{"compound": "GaMnNi", "space_group": "P4/nmm", "method": "r²SCAN", "formation energy [eV per atom]": -0.3}